DFT results

At the r2SCAN+rVV10 level, HgCdGeSiP₄ (space group #82) shows a magnetic moment per atom of 0.00 Bohr magnetons per atom.

At the r2SCAN level, Li₃SrGaSe₄ (space group #62) shows an E_form of -1.44 eV per atom.

At the r2SCAN+U+rVV10 level, Y₂BiNiO₆ (space group #1) (remark: the magnetic order is undecided) shows a maximum local moment m_max of 1.69 μB and a min(E_non-FM) − EFM of 0.0 meV per magnetic atom.

At the r2SCAN+rVV10 level, Hf₃MoAs₆ (space group #26) shows a mass density of 9.80 g/cm³, an energy relative to competing phases of 45 meV atom⁻¹ and an electronic density of states at the Fermi level N(EF) of 0.19 per eV per atom.

According to r2SCAN, Cu₂RuO₄ (space group #2) has a mass density of 6.79 g/cm³, an energy relative to competing phases of 51 meV atom⁻¹, a cohesive energy of the solid of 4.54 eV per atom and an electronic density of states at the Fermi level N(EF) of 0.17 per eV per atom.

At the r2SCAN+rVV10 level, NbCuSiSb (space group P4mm) shows a volume per atom of 16.4 Å³ per atom.

At the r2SCAN+U level, Ti₂Ge₂O₅ (space group #12) shows a mass density of 3.79 g/cm³ and an energy relative to competing phases of 245 meV atom⁻¹.

According to r2SCAN+U, Ni₂ZrO₄ (space group #1) has a volume per atom of 10.9 Å³ per atom.